## YPd5Te in P4/mmm
r2SCAN results
surface energy of the lowest termination of the easiest face: 0.19 J/m²
work function of the lowest termination of the easiest face: 4.62 eV

## Ti3Ta2C4 in C2/m
r2SCAN results
surface energy of the lowest termination of the easiest face: 2.01 J/m²
work function of the lowest termination of the easiest face: 4.01 eV

## copper indium oxide (Cu$_3$InO$_6$) in No. 65
r2SCAN results
surface energy of the lowest termination of the easiest face: 0.87 J/m²

## intermetallic Ni$_5$Ga$_6$ in No. 71
r2SCAN results
surface energy of the lowest termination of the easiest face: 1.19 J/m²
work function of the lowest termination of the easiest face: 4.83 eV

## lanthanum scandium oxide (LaSc$_2$O$_4$) in No. 63
r2SCAN results
surface energy of the lowest termination of the easiest face: 0.97 J/m²
work function of the lowest termination of the easiest face: 2.49 eV

## Pu2C3-type Th$_2$C$_3$
r2SCAN results
surface energy of the lowest termination of the easiest face: 1.07 J/m²
work function of the lowest termination of the easiest face: 2.96 eV

## Zr$_8$C$_4$O$_3$ in No. 166
r2SCAN results
surface energy of the lowest termination of the easiest face: 1.69 J/m²

## yttrium rhodium germanide (YRh$_2$Ge$_2$) in No. 139
PBEsol results
surface energy of the lowest termination of the easiest face: 1.33 J/m²

## manganese cobalt germanide (Mn$_3$Co$_4$Ge) in No. 139
r2SCAN results
surface energy of the lowest termination of the easiest face: 1.09 J/m²
work function of the lowest termination of the easiest face: 3.68 eV

## ThSbTe in No. 129
r2SCAN+rVV10 results
surface energy of the lowest termination of the easiest face: 0.52 J/m²
work function of the lowest termination of the easiest face: 3.89 eV

## yttrium magnesium germanide (Y$_2$MgGe$_2$) in No. 127
r2SCAN results
surface energy of the lowest termination of the easiest face: 1.23 J/m²
work function of the lowest termination of the easiest face: 3.85 eV

## Y5CS4 in I4/m
r2SCAN+rVV10 results
surface energy of the lowest termination of the easiest face: 0.90 J/m²
work function of the lowest termination of the easiest face: 2.28 eV

## Sc$_4$AsTe$_3$ in No. 65
r2SCAN results
surface energy of the lowest termination of the easiest face: 0.43 J/m²
work function of the lowest termination of the easiest face: 3.39 eV

## Mo3Zn3N in Fd-3m
r2SCAN results
surface energy of the lowest termination of the easiest face: 1.71 J/m²
work function of the lowest termination of the easiest face: 4.60 eV

## scandium copper antimonide (Sc$_2$CuSb$_4$) in No. 115
r2SCAN results
surface energy of the lowest termination of the easiest face: 0.48 J/m²
work function of the lowest termination of the easiest face: 4.96 eV

## intermetallic Hf$_5$MnRu$_4$ in No. 123
r2SCAN results
surface energy of the lowest termination of the easiest face: 2.15 J/m²

## intermetallic Sc$_5$Rh$_2$Ga$_5$ in No. 71
r2SCAN results
surface energy of the lowest termination of the easiest face: 1.37 J/m²

## BeSnSb2 in I-42d
r2SCAN+rVV10 results
surface energy of the lowest termination of the easiest face: 0.64 J/m²

## ZrGe2 in Cmcm
r2SCAN results
surface energy of the lowest termination of the easiest face: 1.13 J/m²
work function of the lowest termination of the easiest face: 4.70 eV

## intermetallic GdAuGa$_2$ in No. 63
r2SCAN results
surface energy of the lowest termination of the easiest face: 0.93 J/m²
work function of the lowest termination of the easiest face: 4.43 eV

## intermetallic ThRhGa in No. 189
r2SCAN results
surface energy of the lowest termination of the easiest face: 1.34 J/m²

## ScReSi in Pnma
r2SCAN results
surface energy of the lowest termination of the easiest face: 1.75 J/m²

## intermetallic Sr$_2$Zn$_3$ in No. 71
r2SCAN results
surface energy of the lowest termination of the easiest face: 0.35 J/m²
work function of the lowest termination of the easiest face: 2.48 eV

## titanium molybdenum carbide (TiMoC$_2$) in No. 166
r2SCAN results
surface energy of the lowest termination of the easiest face: 1.43 J/m²
work function of the lowest termination of the easiest face: 3.88 eV